* dissociative electron ionisation of an isolated FeBr2 molecule giving neutral FeBr, Br⁺ and 2 outgoing electrons: CCSD(T)//ωB97X-D3(BJ) (remark: not checked against measurements; a ground state's spin is unsure) thermodynamic threshold (T = 0 K) 15.74 eV
* gas-phase ion-pair formation e⁻ + Mo(NtBu)(NMe2) → Mo(NMe2)⁻ + NtBu⁺ (rearranged) + e⁻: ωB97M-V//ωB97X-D3(BJ) (remark: not checked against measurements) thermodynamic threshold (T = 0 K) 9.95 eV
* ZrCl3⁺ + SiCl3⁻ channel in the electron-impact ion-pair dissociation of gas-phase Zr(SiCl3)Cl3: r2SCAN-D4//ωB97X-D3(BJ) (remark: not checked against measurements) thermodynamic threshold (T = 0 K) 7.39 eV
* gas-phase ion-pair formation e⁻ + SiF(OMe)2 → SiF(OMe)⁻ + OCH3⁺ (rearranged) + e⁻: B2GP-PLYP-D3(BJ)//ωB97X-D3(BJ) (remark: not checked against measurements) thermodynamic threshold (T = 0 K) 10.09 eV
* dissociative electron ionisation of an isolated RhF5 molecule giving neutral RhF4, F⁺ and 2 outgoing electrons: r2SCAN-D4//ωB97X-D3(BJ) (remark: not checked against measurements) thermodynamic threshold (T = 0 K) 19.38 eV
* formation of the IrBr⁺/O⁻ ion pair in electron collisions with free IrOBr molecules: r2SCAN-D4//ωB97X-D3(BJ) (remark: not checked against measurements) thermodynamic threshold (T = 0 K) 12.76 eV
* gas-phase DI channel e⁻ + AlHCl → 2e⁻ + AlCl⁺ + H: r2SCAN-D4//ωB97X-D3(BJ) (remark: not checked against measurements) thermodynamic threshold (T = 0 K) 10.72 eV
* gas-phase dissociative electron attachment e⁻ + AlH(nBu) → AlH⁻ + nBu: B2GP-PLYP-D3(BJ)//ωB97X-D3(BJ) (remark: not checked against measurements) thermodynamic threshold (T = 0 K) 1.65 eV
* S(OH)⁺ + OH⁻ channel in the electron-impact ion-pair dissociation of gas-phase S(OH)2: CCSD(T)//ωB97X-D3(BJ) (remark: not checked against measurements) thermodynamic threshold (T = 0 K) 10.78 eV
* gas-phase ion-pair formation e⁻ + SiH2Me2 → SiHMe2⁺ + H⁻ + e⁻: PBE0-D3(BJ)//ωB97X-D3(BJ) (remark: not checked against measurements) thermodynamic threshold (T = 0 K) 9.95 eV
* gas-phase dissociative ionization e⁻ + InMe2(StBu) → InMe2⁺ + StBu + 2 e⁻: r2SCAN-D4//ωB97X-D3(BJ) (remark: not checked against measurements) thermodynamic threshold (T = 0 K) 8.96 eV
* CI⁻ formation from gaseous ICN by electron-induced ion-pair dissociation with loss of N⁺, parent molecule: cyanogen iodide: ωB97M-V//ωB97X-D3(BJ) (remark: not checked against measurements) thermodynamic threshold (T = 0 K) 21.16 eV
* formation of the ScCl2⁺/I⁻ ion pair in electron collisions with free ScCl2I molecules: CCSD(T)//ωB97X-D3(BJ) (remark: not checked against measurements) thermodynamic threshold (T = 0 K) 7.91 eV
* the gas-phase ion-pair formation e⁻ + RhCp(CNMe) → RhCp⁺ + CNMe⁻ (as loosely held pieces) + e⁻, CNMe: methyl isocyanide: B2GP-PLYP-D3(BJ)//ωB97X-D3(BJ) (remark: not checked against measurements; a ground state's spin is unsure) thermodynamic threshold (T = 0 K) 8.63 eV
* Cl-loss channel forming Si(SiH3)Cl2⁻ in DEA to gaseous Si(SiH3)Cl3: B2GP-PLYP-D3(BJ)//ωB97X-D3(BJ) (remark: not checked against measurements) thermodynamic threshold (T = 0 K) 2.16 eV
* gas-phase ion-pair formation e⁻ + SnEt4 → SnEt3⁺ + C2H5⁻ + e⁻: ωB97M-V//ωB97X-D3(BJ) (remark: not checked against measurements) thermodynamic threshold (T = 0 K) 9.12 eV